At the LAK level, Mn2FePd3 in Cmmm (sheared by +5.4% between the [100] and [001] axes) shows a net spin moment of 2.00 μB per atom.
According to DFT-PBE, Cr2MoO9 in Cmmm has a net spin moment of 0.03 μB per atom.
According to AM05+U, NaCrO2 in C2/m has a net spin moment of 0.00 μB per atom.
According to LAK, Li2VSe2 in P-4m2 (AFM stacking of FM (001) layers) has a net spin moment of 0.00 μB per atom.
According to DFT-PBE, V2FeNi3Ga2 in Pn-3m has a net spin moment of 0.00 μB per atom.
At the PBE+U level, EuCu4Cd2In2 in P63/mmc shows a net spin moment of 0.80 μB per atom.
According to DFT-PBEsol, Mn2NiAgSb2 in R3m (at the lattice parameters of Mn2NiCuSb2) has a net spin moment of 1.43 μB per atom.
At the DFT-PBEsol level, B2 TiCu (relaxed from the CsCl structure type) shows a net spin moment of 0.00 μB per atom.